DFT results

## gas-phase dissociative electron attachment e⁻ + GaMe → Ga + CH3⁻
r²SCAN-D4//ωB97X-D3(BJ) results
remark: not checked against measurements
thermochemical threshold at 0 K: 2.62 eV

## the gas-phase dissociative ionization e⁻ + SnH2(NHMe2) → SnH(NHMe2) + H⁺ + 2 e⁻
PBE0-D3(BJ)//ωB97X-D3(BJ) results
remark: not checked against measurements
thermochemical threshold at 0 K: 16.30 eV

## gas-phase dissociative ionization e⁻ + SnHMe → SnMe + H⁺ + 2 e⁻
CCSD(T)//ωB97X-D3(BJ) results
remark: not checked against measurements
thermochemical threshold at 0 K: 16.20 eV

## gas-phase dissociative ionization e⁻ + Ru(chd)(CO)2 → Ru(CO)2⁺ + chd + 2 e⁻, chd: 1,3-cyclohexadiene
PBE0-D3(BJ)//ωB97X-D3(BJ) results
remark: not checked against measurements
thermochemical threshold at 0 K: 10.19 eV

## appearance of H⁺ from gaseous SbHF under electron impact (co-products: SbF + 2 e⁻)
PBE0-D3(BJ)//ωB97X-D3(BJ) results
remark: not checked against measurements
thermochemical threshold at 0 K: 16.13 eV

## the gas-phase ion-pair formation e⁻ + SiH(OMe)3 → SiH(OMe)2⁺ + OCH3⁻ + e⁻
B2GP-PLYP-D3(BJ)//ωB97X-D3(BJ) results
remark: not checked against measurements
thermochemical threshold at 0 K: 9.95 eV

## gas-phase dissociative ionization e⁻ + Ir(EtCp)(CO) → Ir(EtCp)⁺ + CO + 2 e⁻
B2GP-PLYP-D3(BJ)//ωB97X-D3(BJ) results
remark: not checked against measurements; a ground state's spin is unsure
thermochemical threshold at 0 K: 9.25 eV

## OH⁺ + Se + 2e⁻ fragmentation channel of gas-phase Se(OH) under electron ionization
ωB97M-V//ωB97X-D3(BJ) results
remark: not checked against measurements
thermochemical threshold at 0 K: 15.79 eV

## electron ionization of gaseous Ge(OH)₄ with neutral loss of Ge(OH)₃ to leave OH⁺ and 2 free electrons
PBE0-D3(BJ)//ωB97X-D3(BJ) results
remark: not checked against measurements
thermochemical threshold at 0 K: 17.24 eV

## gas-phase ion-pair formation e⁻ + SbEtCl2 → SbCl2⁻ + C2H5⁺ + e⁻
PBE0-D3(BJ)//ωB97X-D3(BJ) results
remark: not checked against measurements; a ground state's spin is unsure
thermochemical threshold at 0 K: 8.71 eV

## dissociative electron capture by gaseous InF₃ to give InF₂ + F⁻
CCSD(T)//ωB97X-D3(BJ) results
remark: not checked against measurements
thermochemical threshold at 0 K: 1.09 eV

## gas-phase ion-pair formation e⁻ + MgH(NHMe) → MgH⁻ + NHMe⁺ (rearranged) + e⁻
r²SCAN-D4//ωB97X-D3(BJ) results
remark: not checked against measurements
thermochemical threshold at 0 K: 8.39 eV